First-principles data

At the r²SCAN+rVV10 level, the (001) surface of RbCuTe3 (space group P21/c) shows a surface energy per unit area of 0.19 J/m^2.
At the r²SCAN+rVV10 level, a (121)-oriented surface of orthorhombic In3Au3Ba (space group Pmmn, No. 59) shows a surface energy per unit area of 0.87 J/m^2.